First-principles data

* clean (100) surface of MgO, surface Mg atom (bonded to 4 O, and to 2 F of the adsorbate; 0.2 Å above the adsorbate-free surface's top heavy atom) beside reacted CF2 (split into CO (with O from the slab, on Mg) and 2 × F (on Mg)), adsorbed at a surface density of 0.71 × 10¹⁴ per cm²: PBEsol ΔSCF on r²SCAN+rVV10 geometries (remark: its lab check passed, but had no case like this; other products may be lower) Mg 2p3/2 BE shift from the substrate signal 0.49 eV
* α-cristobalite SiO2(101) with 4.9 Q³ silanols/nm², Mg atom (bonded to 10 C, and to O of the surface) of intact adsorbed Mg(EtCp)2, adsorbed at a surface density of 0.61 × 10¹⁴ per cm²: PBEsol ΔSCF on r²SCAN+rVV10 geometries (remark: not checked against measurements) core-level Mg 2p3/2 binding-energy shift (relative to Mg bonded to 10 C in gaseous Mg(EtCp)2) -0.36 eV
* Ir(111), with a quarter layer of O in fcc hollows (2×2), Mg atom (bonded to 6 C, and to O and Ir of the surface) of intact adsorbed MgCp2, coverage 0.98 per nm²: r²SCAN ΔSCF on r²SCAN+rVV10 geometries (remark: not checked against measurements; partly dissociated, with a bond stretched by over 18%) core-level Mg 2p3/2 binding-energy shift (relative to Mg bonded to 10 C in gaseous MgCp2, after adding the adsorbate-free surface's work function) -0.26 eV, initial-state part of the Mg 2p3/2 shift (relative to Mg bonded to 10 C in gaseous MgCp2, after adding the adsorbate-free surface's work function) 1.97 eV, final-state (screening) part of the Mg 2p3/2 shift (relative to Mg bonded to 10 C in gaseous MgCp2, after adding the adsorbate-free surface's work function) -2.23 eV
* clean (110) surface of NiAl, Mg atom (bonded to 5 C, and to 2 Ni and Al of the surface) of intact adsorbed MgCp2, adsorbed at a surface density of 1.08 × 10¹⁴ per cm²: PBEsol ΔSCF on r²SCAN+rVV10 geometries (remark: not checked against measurements; partly dissociated, with a bond stretched by over 18%) core-level Mg 2p3/2 binding-energy shift (relative to Mg bonded to 10 C in gaseous MgCp2, after adding the adsorbate-free surface's work function) -1.43 eV
* bare Si(100), with buckled dimers (p(2×2)), Mg atom (bonded to 4 C, and to 2 Si of the surface) of intact adsorbed MgCp2, coverage 0.85 per nm²: HSE06 ΔSCF on r²SCAN+rVV10 geometries (remark: not checked against measurements; partly dissociated, with a bond stretched by over 18%) core-level Mg 2p3/2 binding-energy shift (relative to Mg bonded to 10 C in gaseous MgCp2) -0.47 eV